Calculated properties

compound, space group, functional, remark, average volume per atom [Å³ per atom]
MgZn2O3, P-3m1, r2SCAN meta-GGA, -, 9.6
Mg2Ge3ZnS6, P2/m, r2SCAN meta-GGA, -, 18.3
Ca3Al2In4, C2/m, HSE06 hybrid DFT, doubtful: this method may have relaxed the cell to another structure than the given one, 26.2
YTaBi2O8, Cmmm, SevenNet-0 (machine-learned potential), -, 14.8